[HSE06 on r²SCAN geometries] amorphous In-Ga-Zn-O (In:Ga:Zn = 2:1:1), O atom (bonded to 3 In and 1 Zn; 2.79 Å from the defect) at interstitial H (charge -1; as a hydroxyl; nearest metals In at 2.4 Å, In at 2.6 Å, Zn at 2.6 Å, In at 2.6 Å and In at 3.3 Å) (remark: such values missed their lab check; a learned potential made the glass; it may ionize in a larger cell; metals trap two of the electrons, and in HSE06 such forms are almost never as stable as charge +1): ¹⁷O QCC (C_Q) = 4.17 MHz
[HSE06 on r²SCAN geometries] a-In2O3, O atom (bonded to 4 In; 3.13 Å from the defect) (the higher in coupling of 2 such) at an O vacancy holding two H (charge 0; as two H on metals; the missing O was bonded to 4 In; nearest metals In at 1.8 Å, In at 2.4 Å, In at 2.5 Å, In at 3.1 Å and In at 3.7 Å) (remark: such values missed their lab check; a learned potential made the glass): ¹⁷O QCC (C_Q) = 2.10 MHz
[LAK on r²SCAN geometries] amorphous In-Ga-Zn-O (In:Ga:Zn = 1:3:2), O atom (bonded to 1 Ga and 2 Zn; 3.80 Å from the defect) at an O vacancy (charge 0; the missing O was bonded to 2 In and 1 Ga; nearest metals In at 1.6 Å, Ga at 1.9 Å, In at 2.0 Å, Ga at 3.2 Å and Ga at 3.2 Å) (remark: such values missed their lab check; a learned potential made the glass): ¹⁷O QCC (C_Q) = 3.92 MHz
[LAK on r²SCAN geometries] amorphous InGaZnO4 cooled from the melt at 3 K/ps, O atom (bonded to 2 In, 1 Ga and 1 Zn; 3.27 Å from the defect) at an O vacancy holding one H (charge -1; as H on metal; the missing O was bonded to 1 Ga and 3 Zn; nearest metals Zn at 2.0 Å, Ga at 2.0 Å, In at 2.1 Å, Zn at 2.8 Å and Ga at 2.9 Å) (remark: such values missed their lab check; a learned potential made the glass; metals trap two of the electrons, and in HSE06 such forms are almost never as stable as charge +1): ¹⁷O QCC (C_Q) = 3.43 MHz
[DFT-r2SCAN] amorphous In-Ga-Zn-O (In:Ga:Zn = 5:1:3), O atom (neighbours Ga at 1.86 Å (which has 4 O), Zn at 1.98 Å (4 O), In at 2.19 Å (6 O), In at 2.21 Å (5 O); 3.99 Å from the defect) at an O vacancy (charge 0; the missing O was bonded to 3 In and 1 Zn; nearest metals In at 1.7 Å, In at 1.9 Å, Zn at 2.2 Å, In at 2.7 Å and In at 3.5 Å) (remark: such values missed their lab check; a learned potential made the glass): ¹⁷O QCC (C_Q) = -3.14 MHz, quadrupolar asymmetry parameter ηQ = 0.32
[r²SCAN with semicore states] amorphous In-Ga-Zn-O (In:Ga:Zn = 3:1:1), O atom (bonded to 4 In at 2.20 to 2.51 Å), quenched sample no. 2, free of defects (remark: such values missed their lab check; a learned potential made the glass): ¹⁷O QCC (C_Q) = 1.30 MHz
[HSE06 on r²SCAN geometries] amorphous In-Zn oxide (In:Zn = 1:3), O atom (bonded to 2 In and 2 Zn at 2.01 to 2.13 Å), defect-free, quenched sample 3 (remark: such values missed their lab check; a learned potential made the glass): ¹⁷O QCC (C_Q) = 3.08 MHz
[DFT-r2SCAN] Ga-Zn-O in the amorphous phase (Ga:Zn at. ratio 1:5), O atom (neighbours Ga at 1.87 Å (which has 4 O), Zn at 1.91 Å (3 O), Zn at 2.07 Å (4 O), Zn at 2.10 Å (4 O); 2.84 Å from the defect) at an O vacancy (charge +2; the missing O was bonded to 4 Zn; nearest metals Zn at 1.9 Å, Zn at 2.4 Å, Zn at 2.7 Å, Zn at 2.8 Å and Ga at 3.1 Å) (remark: such values missed their lab check; a learned potential made the glass; includes a lasting rearrangement of the glass): ¹⁷O QCC (C_Q) = 2.60 MHz, quadrupolar asymmetry parameter ηQ = 0.20
[DFT-r2SCAN] Ga-Zn-O in the amorphous phase (Ga:Zn at. ratio 5:1), O atom (bonded to 3 Ga and 1 Zn at 1.83 to 2.24 Å), quenched sample no. 1, free of defects (remark: such values missed their lab check; a learned potential made the glass; the sign means little, as η is near 1): ¹⁷O QCC (C_Q) = 4.03 MHz, quadrupolar asymmetry parameter ηQ = 0.99
[LAK on r²SCAN geometries] In-Ga-O in the amorphous phase (In:Ga at. ratio 1:2), O atom (bonded to 2 In and 2 Ga; 2.81 Å from the defect) at an O vacancy holding one H (charge -1; as H on metal; the missing O was bonded to 1 In and 3 Ga; nearest metals In at 2.0 Å, Ga at 2.1 Å, Ga at 2.2 Å, Ga at 2.4 Å and Ga at 3.2 Å) (remark: such values missed their lab check; a learned potential made the glass; metals trap two of the electrons, and in HSE06 such forms are almost never as stable as charge +1): ¹⁷O QCC (C_Q) = -2.50 MHz
[HSE06 on r²SCAN geometries] amorphous In-Ga-Zn oxide (In:Ga:Zn = 4:1:1), O atom (bonded to 2 In and 1 Ga at 1.84 to 2.06 Å), defect-free, quenched sample 3 (remark: such values missed their lab check; a learned potential made the glass): ¹⁷O QCC (C_Q) = 4.35 MHz
[DFT-r2SCAN] In-Zn-O in the amorphous phase (In:Zn at. ratio 2:1), O atom (bonded to 3 In; to 4 In without the defect; 3.70 Å from the defect) at an O vacancy (charge +2; the missing O was bonded to 4 In; nearest metals In at 2.0 Å, In at 2.1 Å, In at 2.3 Å, In at 2.6 Å and In at 3.4 Å) (remark: such values missed their lab check; a learned potential made the glass): ¹⁷O QCC (C_Q) = 3.13 MHz, quadrupolar asymmetry parameter ηQ = 0.02
[DFT-r2SCAN] amorphous In-Ga-Zn oxide (In:Ga:Zn = 1:3:6), O atom (bonded to 1 Ga and 2 Zn; 3.09 Å from the defect) at interstitial H (charge +1; as a hydroxyl; nearest metals Zn at 2.4 Å, Ga at 2.5 Å, Zn at 2.6 Å, Zn at 2.8 Å and Zn at 2.9 Å) (remark: such values missed their lab check; a learned potential made the glass): ¹⁷O QCC (C_Q) = 3.87 MHz, quadrupolar asymmetry parameter ηQ = 0.73
[HSE06 on r²SCAN geometries] amorphous In-Ga-Zn-O (In:Ga:Zn = 1:1:2), O atom (neighbours Zn at 1.95 Å (which has 4 O), In at 2.18 Å (6 O), In at 2.20 Å (4 O), In at 2.23 Å (5 O); 2.85 Å from the defect) at an O vacancy holding two H (charge 0; as two H on metals; the missing O was bonded to 2 In and 2 Zn; nearest metals Zn at 1.8 Å, In at 2.2 Å, In at 2.4 Å, Zn at 3.0 Å and Ga at 3.4 Å) (remark: such values missed their lab check; a learned potential made the glass): ¹⁷O QCC (C_Q) = 1.79 MHz, quadrupolar asymmetry parameter ηQ = 0.47
[r²SCAN with semicore states] amorphous In-Ga oxide (In:Ga = 3:1), O atom (bonded to 2 In and 1 Ga at 1.80 to 2.10 Å), defect-free, quenched sample 2 (remark: such values missed their lab check; a learned potential made the glass): ¹⁷O QCC (C_Q) = 5.04 MHz
[LAK on r²SCAN geometries] In-Ga-O in the amorphous phase (In:Ga at. ratio 2:1), O atom (bonded to 1 In and 2 Ga; 2.75 Å from the defect) at an O vacancy (charge +2; the missing O was bonded to 1 In and 2 Ga; nearest metals Ga at 2.3 Å, Ga at 2.4 Å, In at 2.4 Å, Ga at 3.1 Å and Ga at 3.1 Å) (remark: such values missed their lab check; a learned potential made the glass; the structure isn't a minimum in HSE06; includes a lasting rearrangement of the glass): ¹⁷O QCC (C_Q) = 5.75 MHz